{"formula": "MoO(C₆H₆)* dissociation into MoO* and C₆H₆* on Mo(111)", "xc": "optB88-vdW//rev-vdW-DF2", "remark": "this method puts whole depositions too far uphill", "ΔE_r (each adsorbed species calculated separately) [eV]": 0.23}
{"formula": "W(110) with 3.5 O/nm² on the terrace", "case": "etch step *WO + *O → WO2(g) (the W is an adatom, and takes O from the terrace), surface area of 1.13 nm² per cell", "xc": "RPBE//r2SCAN+rVV10", "remark": "not checked against measurements", "kinetic barrier [eV]": 0.63, "reverse reaction barrier with an intermediate as the initial state [eV]": 0.21, "overall activation energy with desorption included, taken as the largest climb from any state to a later one [eV]": 4.64}
{"formula": "Zn-O bond-breaking step in the etching of In, Ga, Zn or Sn oxide (e.g. IGZO or ITO, modeled by the Zn(OH)(H₂O)₂-OGa(OH)₂(H₂O) cluster) by aqueous HF₂⁻", "case": "with 3 more explicit water molecules and 1 mol dm⁻³ etchant, entering group attaches to the metal first, not the most favourable route found", "xc": "ωB97M-V/C-PCM//B3LYP-D4", "remark": "this method missed its lab check; the metal has fewer neighbors than in many solids, so may react far more easily than its film; the metal may hold too few waters; ωB97M-V's barriers on metals are below measured ones; forms with a further bridge, which can be much lower, were left out", "Gibbs free energy of activation ΔG‡ at 25 °C for the greatest climb from the reactants or any previously reached minimum [kJ/mol]": 13.8}
{"formula": "reaction chain-C6* → CCCC* + C2* on Al-terminated γ-TiAl(110)", "case": "chain-C6: a chain of bare carbon atoms", "xc": "harmonic transition-state theory on RPBE//rev-vdW-DF2", "log10 of the rate constant of the forward reaction in s⁻¹ at 200 °C": 1.3, "log10 of the rate constant of the forward reaction in s⁻¹ at 300 °C": 3.4, "log10 of the rate constant of the forward reaction in s⁻¹ at 400 °C": 4.9, "log10 k_b (s⁻¹ per site, unit coverages) at 300 °C": 8.2}
{"formula": "bare (110) face of RuAl", "case": "C atom (bonded to 3 H and C; one of 4 alike) of intact adsorbed SiH3(NiPr2), adsorption density 1.00 nm⁻²", "xc": "RPBE ΔSCF on r2SCAN+rVV10 geometries", "remark": "not checked against measurements; at best metastable, as a reacted form is lower; the hole is probably overscreened in this small cell", "C 1s XPS chemical shift vs. C bonded to 3 H and C in SiH₃(NiPr₂) vapor with the adsorbate-free substrate's work function added [eV]": -0.71}
{"formula": "Al interstitial in hydrogenated amorphous silicon carbonitride (a-SiCN:H, 21 at.% H)", "case": "q = 0, cell-to-cell mean", "xc": "HSE06 on r2SCAN geometries", "remark": "not checked against measurements; the glass is a bond-switching model; the guest binds to a flaw of the glass in some cells; charge or spin leaves the guest in some cells; a lower path may be missing", "migration barrier over 10 Å from the lowest-energy site [eV]": 5.60}
{"formula": "aqueous conversion of [MoO(O2)2(OH)]⁻ (roughly pentagonal pyramidal, singlet, ligand bound by 4 O) to [MoO(O2)2(OH)(H2O)]⁻ (pentagonal bipyramidal, singlet, ligand bound by 4 O)", "case": "balanced by liquid water; ligand, in any protonation state: peroxide", "xc": "LC-ωPBE-D3(BJ)/SMD//B3LYP-D4 with no outer waters", "remark": "not checked against measurements", "standard Gibbs free energy change at 25 °C [kJ/mol]": 10.1}
{"formula": "Al₇BN₈", "sg": "Cm", "case": "Mo(B) center, chemically ordered alloy", "xc": "r2SCAN with HSE06 band edges", "zero-phonon line (ZPL) for hole capture at q = 0 [eV]": 3.45, "reorganisation energy λ for hole capture by a centre of charge 0 [eV]": 0.80, "avg. phonon energy (h⁺ capture at q = 0) [meV]": 83, "lower bound on the Huang–Rhys factor S for hole capture in charge state 0": 9.6, "ΔE_b (classical, nonradiative hole capture, q = 0) [eV]": 2.21, "free-to-bound emission linewidth at 300 K (hole capture in charge state 0) [eV]": 0.63}
{"formula": "polar orthorhombic (Pca21) HfO2 with Ce on 6.25% of the cation sites", "case": "(111) film at -3% biaxial strain, one quasi-random Hf30Ce2O64 cell, lowest unconstrained path found for polarization reversal in 32 formula units", "xc": "r2SCAN+rVV10", "remark": "not checked against measurements; the path passes a structure below both polar states; the saddle is unconfirmed", "polarization switching barrier [meV per formula unit]": 19.3}
{"formula": "monoclinic hafnium(IV) oxide", "sg": "P2₁/c", "case": "Feᵢ center, charge state +3, 3 unpaired electrons, free-carrier scattering neglected, defect concentration 1 × 10²⁰ cm⁻³, directionally averaged", "xc": "HSE06 (partly with r2SCAN force constants) + T-matrix and Boltzmann transport", "remark": "the same calculation in r2SCAN missed its lab check on dopants that give free carriers; the defect's scattering is probably a little low; leaves out scattering by the defect's spin or reorientation; the host's anharmonic force constants fit less well than usual", "κ_ph at 300 K for a 20 nm phonon-boundary scattering length [W/(m·K)]": 4.47, "κ_ph at 300 K for a 100 nm phonon-boundary scattering length [W/(m·K)]": 6.61, "κ_ph at 300 K for a 1000 nm phonon-boundary scattering length [W/(m·K)]": 9.11}
{"formula": "the gas-phase dissociative electron attachment e⁻ + triaz → CH3CHNNNCH(CH3)2⁻ + CH3", "case": "parent molecule: the neutral radical of the 1,3-diisopropyltriazenido ligand", "xc": "B2GP-PLYP-D3(BJ)//ωB97X-D3(BJ)", "remark": "not checked against measurements", "thermodynamic energy threshold E_thr at 0 K [eV]": 0.90}
{"formula": "Ru(0001) with no preadsorbed species", "case": "band of the in-plane vibration of H bonded to three Ru (the higher in wavenumber of 2 such; one mode per cell) at the reacting site after the step NH3 → NH2* + H* (NH3 dissociates at a bond to H), in-plane cell area of 1.0 nm²", "xc": "rev-vdW-DF2", "remark": "such values missed their lab check in r2SCAN+rVV10; the product may have lower forms", "harmonic frequency ω [cm-1]": 823}
{"formula": "gaseous Mo(iPrCp)H", "case": "name: hydrido(isopropylcyclopentadienyl)molybdenum", "xc": "PBE0-D3(BJ)//ωB97X-D3(BJ)", "remark": "not checked against measurements; a ground state's spin is unsure", "vertical ionization energy [eV]": 6.28, "IE_ad [eV]": 6.00, "electron affinity (vertical) [eV]": 0.42, "EA_ad [eV]": 0.84, "vertical detachment energy (VDE) of the anion [eV]": 1.06}
{"formula": "isolated neutral Cl–Sb atom pair", "case": "lowest-energy state found, classical scattering from the repulsive branch, as a function of c.m. collision energy", "xc": "scalar-relativistic CCSD(T)", "remark": "not checked against measurements", "momentum-transfer cross section at 100 eV [Å²]": 4.50, "momentum-transfer cross section at 300 eV [Å²]": 2.65, "momentum-transfer cross section at 1000 eV [Å²]": 1.37}
{"formula": "bare (100) face of TiN", "case": "reaction [CH3O]* + Mo(NtBu)2(NMe2)2 → NMe2* + [CH3O]Mo(NtBu)2(NMe2) (Mo(NtBu)2(NMe2)2 = bis(tert-butylimido)bis(dimethylamido)molybdenum) at a full inhibitor layer of trimethoxy(propyl)silane (bound by Si(nPr)(OMe)3 → SiC5H13O2* + CH3O*; 1.7 per nm²), A = 1.78 nm² per cell", "xc": "rev-vdW-DF2//r2SCAN+rVV10", "remark": "not checked against measurements; a higher saddle may lie on the way; an unconfirmed saddle; its electronic state is in doubt", "activation energy E_a referenced to the adsorbed state [eV]": 2.02}
{"formula": "the gas-phase dissociative electron attachment e⁻ + Mo(CO)3(PH3) → Mo(CO)3⁻ + PH3", "xc": "r2SCAN-D4//ωB97X-D3(BJ)", "remark": "not checked against measurements", "thermodynamic energy threshold E_thr at 0 K [eV]": -0.07}
{"formula": "reaction AlH(CH3)2* → Al(CH3)2* + H* on Al-terminated θ-CuAl2(001) precovered with 15.7 Al per nm²", "case": "in-plane cell area 1.46 nm²", "xc": "rev-vdW-DF2", "remark": "this method puts whole depositions too far uphill", "ΔE_r (each adsorbed species calculated separately) [eV]": 0.18}
{"formula": "gaseous CH2Br2", "case": "name: dibromomethane", "xc": "ωB97M-V//ωB97X-D3(BJ)", "Br(4p) character of the attached electron's orbital after anion fragmentation [%]": 98, "rms radius of the added electron's orbital after fragmentation of the anion [Å]": 1.5}
{"formula": "niobium monoarsenide", "sg": "I4₁md", "case": "free-standing 0.69 nm thick (100) film, 4 ML thick", "xc": "RPBE on rescaled r2SCAN geometries", "remark": "a slightly lower magnetic state may exist", "density of states at the Fermi level [states/(eV atom)]": 0.985}
{"formula": "TiO₂ in the rutile structure", "case": "(101) film strained 50% of the way to the lattice of RhO2, space group P21/c, the ideal rutile cell's axes, single domain at 0 K and fixed strain", "xc": "r2SCAN+rVV10 with PBEsol's Born charges and ε∞", "remark": "this method missed its lab check; functionals disagree over twofold along one direction; undoped rutile TiO2 comes out much too soft", "lowest eigenvalue of ε(0)": 196, "intermediate principal static dielectric constant": 229, "largest principal static dielectric constant": 349}
{"formula": "interfacial F at coincident Ir(111)/TiN(001)", "case": "one impurity atom per 1.02 nm², near-coincidence match of 16:11 surface cells, in-plane rotation 4.3°, misfit accommodated by straining TiN 3.6% and 0.3%", "xc": "RPBE", "remark": "not checked against measurements; an idealized interface, with no sites tried inside the TiN", "segregation energy at the most stable site, relative to a substitutional site in bulk Ir (negative = favorable segregation) [eV]": -2.57}
{"formula": "pristine (0001) facet of α-phase Al₂O₃", "case": "C atom (bonded to 2 C and F; one of 2 alike) of intact adsorbed hexafluorobutadiene, adsorption density 0.73 nm⁻²", "xc": "r2SCAN ΔSCF on r2SCAN+rVV10 geometries", "remark": "not checked against measurements", "core-level C 1s binding-energy shift (relative to C bonded to 2 C and F in gaseous C4F6) [eV]": -2.04, "initial-state part of the C 1s shift (relative to C bonded to 2 C and F in gaseous C4F6) [eV]": -0.50, "final-state (screening) part of the C 1s shift (relative to C bonded to 2 C and F in gaseous C4F6) [eV]": -1.54}
{"formula": "reaction Co(iPr-dad)2(g) + 3/2 Al(CH3)2Cl(g) → CoAl(s) + 1/2 AlCl3(g) + 23/6 CH3CHCH2(g) + 4 HCN(g) + 7/2 CH4(g)", "case": "iPr-dad: 1,4-diisopropyl-1,4-diazabutadiene", "xc": "ωB97M(2) with measured sublimation enthalpies and rev-vdW-DF2's formation energy of the solid", "remark": "the same calculation in ωB97M-V missed its lab check", "reaction enthalpy at 298 K [eV]": 3.53}
{"formula": "splitting of surface-bound Mo(NH)F₂ into surface-bound MoNF₂ and one hydrogen adatom on the (001) face of beta-Mo₂N terminated by molybdenum and nitrogen", "xc": "harmonic transition-state theory on optB88-vdW//rev-vdW-DF2", "remark": "the same calculation in rev-vdW-DF2 missed its lab check on barriers; the barrier may be too low, as DFT didn't follow the whole path", "log10 of the rate constant of the forward reaction in s⁻¹ at 200 °C": 1.9, "log10 of the rate constant of the forward reaction in s⁻¹ at 300 °C": 3.8, "log10 of the rate constant of the forward reaction in s⁻¹ at 400 °C": 5.1, "log10 k_b (s⁻¹ per site, unit coverages) at 300 °C": 3.6}
{"formula": "pre-reaction complex of the gas-phase reaction Si(OCH₃)₃(CH₂CH₂CH₃) + Si(O)(OSiH₃)₃ → Si(OCH₃)₃(CH₂CHCH₃) + Si(OH)(OSiH₃)₃", "case": "doublet; second reactant: a molecular model of a non-bridging oxygen, which is an Si-O radical; surface modeled: silica", "xc": "ωB97M-V//ωB97X-D3(BJ)", "remark": "not checked against measurements", "ΔH(298 K) relative to separated reactants [kJ/mol]": -46.5}
{"formula": "the reaction HCN* → CN* + H* on Ir(111)", "xc": "optB88-vdW//rev-vdW-DF2", "remark": "the same calculation in rev-vdW-DF2 missed its lab check", "forward barrier E_a,fwd, referenced to the adsorbed reactant [eV]": 1.10, "E_TS relative to the gas-phase reactant [eV]": -0.18}
{"formula": "the reaction SiH2N(C(CH3)(NCH3))(CH3)* → SiHN(C(CH3)(NCH3))(CH3)* + H* on Sc/Si-terminated ScSi(010) (axes c < a < b)", "xc": "r2SCAN+rVV10//rev-vdW-DF2", "remark": "the same calculation in rev-vdW-DF2 missed its lab check; the program warned about an electronic state; no saddle, as the path falls straight to the products", "barrier along the proposed path, relative to the adsorbed reactant [eV]": 0.50}
{"formula": "Cu₂O(100) with bridging OH at an areal density of 5.6/nm², standing in for copper's native oxide", "case": "HfI4 adsorbed, supercell area 1.43 nm², p_gas = 10 Pa", "xc": "transition-state theory on r2SCAN+rVV10", "remark": "not checked against measurements; includes a rearrangement of the surface", "log10 of the equilibrium fractional coverage by the intact molecule at 250 °C, ignoring reactions": 0.0}
{"formula": "an isolated pair of neutral Se and Sb atoms", "case": "lowest electronic state found, relative to the separate atoms", "xc": "scalar-relativistic MP2", "remark": "not checked against measurements; less sure, as one determinant describes the pair poorly", "interatomic potential at 0.4 Å [eV]": 4952.2}
{"formula": "amorphous Ga-Zn oxide (Ga:Zn = 1:1)", "case": "O atom (bonded to 2 Ga and 1 Zn; 3.21 Å from the defect) at interstitial H (charge -1; as a hydroxyl; nearest metals Ga at 2.5 Å, Ga at 2.5 Å, Zn at 2.5 Å, Zn at 2.6 Å and Zn at 2.8 Å)", "xc": "DFT-r2SCAN", "remark": "not checked against measurements; a learned potential made the glass; metals trap two of the electrons, and in HSE06 such forms are almost never as stable as charge +1; without the cell's charged background, about 0.2 eV higher per unit of positive charge; with the core hole its sign may differ", "O 1s binding energy shift without final-state effects, relative to the O average in the defect-free film [eV]": 0.00, "initial-state O 1s core-level shift (CLS) from the same atom's binding energy in the pristine structure [eV]": -0.10}
{"formula": "IGZO", "sg": "R3m", "case": "Fe(In) center, orientationally averaged, ordered configuration, +2 charge state with 3 unpaired electrons, without scattering by free carriers", "xc": "HSE06 (partly with r2SCAN force constants) + T-matrix and Boltzmann transport", "remark": "the same calculation in r2SCAN missed its lab check on dopants that give free carriers; the defect's scattering is probably a little low; leaves out scattering by the defect's spin or reorientation; the change in the bonds probably reaches beyond the atoms calculated; the real, disordered material conducts heat much less well", "number density of defects degrading the 300 K lattice thermal conductivity by 10% [cm⁻³]": 4.3e+19, "number density of defects degrading the 300 K lattice thermal conductivity by 50% [cm⁻³]": 8.3e+20}
{"formula": "perovskite SrTiO3 with 1 Hf for Ti in 4 formula units", "case": "(111) film at +2% biaxial strain, space group P1, pseudocubic axes a ≤ b ≤ c, single domain at 0 K and fixed strain", "xc": "r2SCAN+rVV10 with PBEsol's Born charges and ε∞", "remark": "this method missed its lab check; for one orientation of the dopants; the cell is polar, so this may be a frozen ferroelectric's response; omits the quantum motion that keeps real SrTiO3 non-polar", "lowest eigenvalue of ε(0)": 42.0, "intermediate principal static dielectric constant": 64.7, "largest principal static dielectric constant": 77.0}